Computed values

With r2SCAN, we obtain for monoclinic TiNb4 [No. 12] a density of states within about 0.2 eV of the Fermi energy of 1.347 states/eV per atom.

With r2SCAN, we obtain for tetragonal TaRhPtZn [No. 119] a density of states within about 0.2 eV of the Fermi energy of 0.302 states/eV per atom and an avg. Fermi velocity vF of 3.453 10⁵ m/s.